DFT results

formula  case  method  remark  result
V_S near the h-BN/1L-MoS2 interface  monolayer MoS2 side of interface 2, 1.5 Å in, site with 3 Mo neighbours  HSE06+D3(BJ)  one site in one model; includes a wider rearrangement of the stack; not converged with the cell's size; a broken-symmetry spin state; this method missed its lab check  vertical level above valence band of monolayer MoS2 (charge 0 to -1) 1.62 eV; structural relaxation energy after vertical charging, q = 0 to q = -1 0.13 eV; vertical level above valence band of monolayer MoS2 (charge -1 to 0) 1.35 eV; structural relaxation energy after vertical charging, q = -1 to q = 0 0.14 eV; mass-weighted displacement ΔQ between charge states 0 and -1 48.5 amu^½ Å
an O dangling bond (backed by one Al) near the interface of amorphous Al2O3 on monolayer MoS2  0.3 Å into the amorphous Al2O3 from interface 2  HSE06+D3(BJ)  one site in one model; a metastable level; includes a wider rearrangement of the stack; the carrier is trapped on other atoms nearby; not converged with the cell's size; this method missed its lab check; includes rebonding  vertical level above valence band of monolayer MoS2 (charge 0 to +1) 1.10 eV; structural relaxation energy after vertical charging, q = 0 to q = +1 0.68 eV; mass-weighted displacement ΔQ between charge states +1 and 0 21.5 amu^½ Å